the reaction Al(acac)(CH3)* → Al(CH3)* + acac* on Al-terminated θ-CuAl2(001), acac: acetylacetonate by r2SCAN+rVV10//rev-vdW-DF2 (remark: the same calculation in rev-vdW-DF2 missed its lab check; the surface itself rearranges) => ETS − EIS, with the adsorbed reactant as initial state 1.28 eV
isolated Zr⁰–Sb⁰ atom pair, lowest electronic state found, head-on collision, by centre-of-mass energy by scalar-relativistic ωB97M-V (remark: not checked against measurements) => minimum interatomic separation R_min in a collision at 1 eV 2.058 Å, minimum interatomic separation R_min in a collision at 3 eV 1.969 Å, minimum interatomic separation R_min in a collision at 10 eV 1.786 Å, minimum interatomic separation R_min in a collision at 30 eV 1.535 Å, minimum interatomic separation R_min in a collision at 100 eV 1.227 Å, minimum interatomic separation R_min in a collision at 300 eV 0.951 Å
the aqueous equilibrium [Sn(C3H4N2)(H2O)3]²⁺ ⇌ [Sn(C3H4N2)(OH)(H2O)2]⁺ + H⁺, ligand, in any protonation state: pyrazole by PBE0-D3(BJ)/SMD//B3LYP-D4 with 12 explicit outer waters (remark: the same calculation in ωB97M-V/SMD missed its lab check; the method's mean absolute error on like measurements is 2.2 log units) => acid dissociation constant (pKa) at 25 °C 0.4
bare W(110) versus methylated amorphous SiO2 (a model of SiOCH), with 2.8 Si-CH3 and 1.4 OH per nm², initial uptake of pentakis(dimethylamido)tantalum after the inhibitor acetic acid (100 Pa; a layer with a one-molecule gap in each cell wherever it stays, which leaves SiOCH with none), precursor at 10 Pa by transition-state theory on r2SCAN+rVV10 (no better than guessing on published processes) (remark: this method missed its lab check on sticking probabilities; first steps on ideal surfaces, not a film's selectivity; one patch of a glass that a learned potential made; the slab may have a lower form; this approach missed its lab check on selectivity; uptake on W(110) is rough) => log10 of the uptake selectivity for W(110) over SiOCH (ratio of rates) at 150 °C -84.1, log10 of the uptake selectivity for W(110) over SiOCH (ratio of rates) at 250 °C -70.0, log10 of the uptake selectivity for W(110) over SiOCH (ratio of rates) at 350 °C -60.3
gas-phase dissociative electron attachment e⁻ + Ir(allyl)(CO)3 → Ir(CO)3 + allyl⁻ by B2GP-PLYP-D3(BJ)//ωB97X-D3(BJ) (remark: not checked against measurements) => Eth (thermochemical, 0 K) 2.59 eV
gaseous Mo(NtBu)F2, name: (tert-butylimido)difluoromolybdenum by binary-encounter-Bethe (BEB) theory on Hartree-Fock orbitals with an ωB97M-V threshold (remark: not checked against measurements; Hartree-Fock's electronic state may differ from DFT's) => ionization rate constant Kiz for Maxwellian electrons at Te = 2 eV 2.5e-16 m³/s, ionization rate constant Kiz for Maxwellian electrons at Te = 3 eV 2.2e-15 m³/s, ionization rate constant Kiz for Maxwellian electrons at Te = 5 eV 1.6e-14 m³/s, ionization rate constant Kiz for Maxwellian electrons at Te = 10 eV 9.8e-14 m³/s
bare NiAl (110) substrate, C atom (in CF; bonded to F, and to 2 Ni and 2 Al of the surface) of reacted CF2 (split into CF (on Al and Ni) and F (on Al)), coverage 1.08 per nm² by PBEsol ΔSCF on r2SCAN+rVV10 geometries (remark: its lab check passed, but had no case like this; other products may be lower) => C 1s core-electron binding energy (CEBE) from EF on a scale anchored to one measured line 284.71 eV
amorphous In-Ga-Zn oxide (In:Ga:Zn = 1:2:1), In atom (bonded to 5 O; to 6 O without the defect; 2.55 Å from the defect) at an O vacancy holding one H (charge -1; as H on metal; the missing O was bonded to 3 In and 1 Ga; nearest metals Ga at 2.3 Å, In at 2.3 Å, In at 2.4 Å, In at 2.5 Å and Zn at 3.1 Å) by HSE06 on r2SCAN geometries (remark: such values missed their lab check, which had only other elements; a learned potential made the glass; it may ionize in a larger cell; metals trap two of the electrons, and in HSE06 such forms are almost never as stable as charge +1; includes a lasting rearrangement of the glass) => C_Q (e²qQ/h) of ¹¹⁵In 171 MHz
bare molybdenum(110), bis(ethylbenzene)molybdenum adsorbed on a full inhibitor layer of ethanol (bound by EtOH → C2H5O* + ½ H2; 5.9 per nm²), 1.54 nm² cell by transition-state theory on optB88-vdW//r2SCAN+rVV10 (remark: not checked against measurements; with estimated vibrations) => log10 of the molecular desorption rate constant in s⁻¹ at 150 °C 12.1
clean (0001) surface of ruthenium, Cl atom (in Cl3OW; bonded to W, and to 2 Ru of the surface) of reacted WOCl4 (split into Cl3OW (on Ru) and Cl (on Ru)), coverage 0.99 per nm² by r2SCAN+rVV10 (remark: other products may be lower) => bonded Cl–W distance 2.68 Å, shortest Cl(adsorbate)–Ru(surface) bond length 2.46 Å, longest adsorbate–surface Cl–Ru bond 2.67 Å, vertical position with respect to the top non-H surface atom prior to adsorption 2.2 Å
reaction CuO(dmap)* → CuO* + dmap* on Cu(111), dmap: 1-dimethylamino-2-propoxide by optB88-vdW//rev-vdW-DF2 (remark: this method puts whole depositions too far uphill) => surface reaction energy ΔE, each adsorbate in its own cell 0.58 eV
Si (Fd-3m) with Sb on 0.463% of the Si sites (2.3×10²⁰ cm⁻³), periodic array of neutral dopants, at the undoped r2SCAN lattice, no spin-orbit coupling by LAK on r2SCAN geometries (remark: not checked against measurements) => EF − EC (rigid-band approximation, undoped host at the same electron concentration) 0.115 eV, DOS(EF) of the pristine host under equivalent rigid-band electron doping 3.2e+21 per eV per cm³
gaseous OsH2⁻, quartet, anion of: osmium dihydride by ωB97M-V//ωB97X-D3(BJ) => ΔE_elec (doublet − quartet) 0.58 eV
P21/c monoclinic phase of Hf0.5Zr0.5O2 with Ba dopants at 3.12% of cation sites and charge-neutralizing O vacancies at 1.56% of sites, clamped to the polar phase's (111) plane at 0% biaxial strain, in its own lowest orientation, one quasi-random Zr16Hf15BaO63 cell by DFT (LDA) (remark: not checked against measurements; linear only in small fields) => ⟨ε^S⟩, static relative permittivity 25.6, clamped out-of-plane static permittivity, long axis ≈55° and twofold axis ≈55° from the film normal, normal within its acute angle 24.4, lowest principal static dielectric constant at constant strain 17.3, intermediate principal clamped static permittivity ε^S 23.6, largest principal static εr at constant strain 35.9
1.85 at.% Te-substituted Si (Fd-3m, impurity density 9.2×10²⁰ cm⁻³), periodic array of neutral dopants, at the undoped r2SCAN lattice, no spin-orbit coupling by TASK on r2SCAN geometries (remark: the same calculation in HSE06 missed its lab check) => theoretical band-gap change ΔEg for jellium electron doping of the pure host to the same carrier concentration -0.041 eV, optical effective mass m*_opt of the dopant-free host with as many extra electrons and a uniform neutralizing background 0.359 m_e, unscreened ωp of the jellium-compensated pristine host at equal electron concentration 2.65 eV
the gas-phase dissociative electron attachment e⁻ + NbMe5 → NbMe4⁻ + CH3 by ωB97M-V//ωB97X-D3(BJ) (remark: not checked against measurements) => Eth (thermochemical, 0 K) 1.12 eV